Simulation summary

1. orthorhombic Rh5Si3 (Pbam, orthorhombic): HSE06 average DOS within approximately ±0.4 eV of the Fermi level 0.343 states/eV per atom
2. tetragonal MgAu2Sn (P4/mmm, tetragonal): HSE06 average DOS within approximately ±0.4 eV of the Fermi level 0.279 states/eV per atom
3. tetragonal SrLaSi4 (I-4m2, tetragonal), substitutional Ta on the Sr site (Ta_{Sr}), 1 in 9: r2SCAN-L average DOS within approximately ±0.4 eV of the Fermi level 0.359 states/eV per atom
4. tetragonal Mg5GaSn (P4/mmm, tetragonal), neutral Ga-on-Sn antisite defect (Ga_{Sn}), 28-atom cell: HSEsol average DOS within approximately ±0.4 eV of the Fermi level 0.253 states/eV per atom
5. monoclinic RuCo5Al6 (C2/m, monoclinic), substitutional Ni on the Co site (Ni_{Co}) (site 1 of 3), 1 in 15: r2SCAN average DOS within approximately ±0.4 eV of the Fermi level 0.298 states/eV per atom
6. SrIrZn2 (P63/mmc): r2SCAN+SOC average DOS within approximately ±0.4 eV of the Fermi level 0.530 states/eV per atom
7. TiRu3RhAl3 (P4mm), Hf substituting for Ti, 1 in 4: optB88-vdW average DOS within approximately ±0.4 eV of the Fermi level 0.543 states/eV per atom
8. cubic Pd2Si (Fm-3m, cubic), substitutional Bi on the Si site (Bi_{Si}), 1 in 8: MS-B86bl average DOS within approximately ±0.4 eV of the Fermi level 0.508 states/eV per atom
9. WMoRuCo5 (Amm2): vdW-DF2 average DOS within approximately ±0.4 eV of the Fermi level 0.909 states/eV per atom
10. rhombohedral Hf5N4 (R-3m, rhombohedral): r2SCAN average DOS within approximately ±0.4 eV of the Fermi level 0.403 states/eV per atom
11. rhombohedral V3Mo3Si2 (R32, rhombohedral): LDA average DOS within approximately ±0.4 eV of the Fermi level 0.528 states/eV per atom
12. Ca2IrAgC (P4/mmm): OFR2 average DOS within approximately ±0.4 eV of the Fermi level 0.356 states/eV per atom
13. hexagonal TiCu3 (P63/mmc, hexagonal), substitutional Zn on the Cu site (Zn_{Cu}), 1 in 18: r2SCAN average DOS within approximately ±0.4 eV of the Fermi level 0.827 states/eV per atom
14. tetragonal CaLa2SbN (P4/mmm, tetragonal), neutral vacancy on the La sublattice (V_{La}), 30-atom cell: LDA average DOS within approximately ±0.4 eV of the Fermi level 0.551 states/eV per atom
15. tetragonal Co3NiSi8 (P4/mmm, tetragonal), substitutional Fe on the Co site (Fe_{Co}) (site 1 of 2), 1 in 12: r2SCAN average DOS within approximately ±0.4 eV of the Fermi level 0.293 states/eV per atom
16. CuMn4GaSe8 (I-4m2): v2-sregTM average DOS within approximately ±0.4 eV of the Fermi level 0.407 states/eV per atom, spin polarization P close to the Fermi level 79.82 %, largest local magnetic moment (spin contribution) 3.857 Bohr magnetons
17. hexagonal Cr4AuGaC2 (P-6m2, hexagonal): BEEF-vdW (remark: doubtful: the cells may be in different spin or electronic states, so their differences needn't come from the stated change) average DOS within approximately ±0.4 eV of the Fermi level 1.005 states/eV per atom
18. tetragonal Mg2YPd5 (I4/mmm, tetragonal): rMS-RPBEl average DOS within approximately ±0.4 eV of the Fermi level 0.329 states/eV per atom
19. V2AlC MAX phase (P63/mmc), Mn substituting for V, 1 in 16: r2SCAN average DOS within approximately ±0.4 eV of the Fermi level 0.568 states/eV per atom
20. tetragonal FeCoSn4 (I422, tetragonal): BEEF-vdW average DOS within approximately ±0.4 eV of the Fermi level 0.722 states/eV per atom, spin polarization P close to the Fermi level -35.12 %, largest local magnetic moment (spin contribution) 2.012 Bohr magnetons
21. Hf4PdGa (P4/mcc): PBEsol average DOS within approximately ±0.4 eV of the Fermi level 1.046 states/eV per atom
22. YbCr2Si2 (I4/mmm), Lu substituting for Yb, 1 in 5: optB86b-vdW (remark: 4f moments left out) average DOS within approximately ±0.4 eV of the Fermi level 0.881 states/eV per atom, spin polarization P close to the Fermi level 16.31 %, M_tot per cell 2.274 Bohr magnetons, largest local magnetic moment (spin contribution) 0.237 Bohr magnetons
23. orthorhombic Ru3GaAl2 (Cmmm, orthorhombic), neutral vacancy on the Ru sublattice (V_{Ru}) (next to 6 Al and 2 Ga), 24-atom cell: PBEsol average DOS within approximately ±0.4 eV of the Fermi level 0.764 states/eV per atom
24. AgPtCu10 (I4/mmm): LDA average DOS within approximately ±0.4 eV of the Fermi level 0.282 states/eV per atom
25. Y2Pt4Ga3Si (C222), Pb substituting for Ga (4-fold site), 1 in 9: rMS-RPBEl average DOS within approximately ±0.4 eV of the Fermi level 0.431 states/eV per atom
26. AlB2-type ScB2 (P6/mmm), Sr substituting for Sc, 25% Sr: r2SCAN average DOS within approximately ±0.4 eV of the Fermi level 0.305 states/eV per atom
27. rhombohedral As3Se2 (R-3m, rhombohedral), neutral vacancy on the As sublattice (V_{As}) (3-fold site), 35-atom cell: rVV10 average DOS within approximately ±0.4 eV of the Fermi level 0.399 states/eV per atom
28. triclinic Au3Sn2Sb2 (P-1, triclinic): PBEsol average DOS within approximately ±0.4 eV of the Fermi level 0.405 states/eV per atom
29. monoclinic Y4Se3O2 (C2/m, monoclinic): r2SCAN average DOS within approximately ±0.4 eV of the Fermi level 0.311 states/eV per atom
30. hexagonal Hf5Ge3 (P63/mcm, hexagonal), substitutional Ni on the Ge site (Ni_{Ge}), 1 in 12: PBEsol average DOS within approximately ±0.4 eV of the Fermi level 0.558 states/eV per atom
31. orthorhombic Y2Cu4GaAl3 (C222, orthorhombic), substitutional Si on the Al site (Si_{Al}) (4-fold site), 1 in 9: r2SCAN average DOS within approximately ±0.4 eV of the Fermi level 0.432 states/eV per atom
32. monoclinic Hf8CN7 (P2/m, monoclinic): HSE06 average DOS within approximately ±0.4 eV of the Fermi level 0.176 states/eV per atom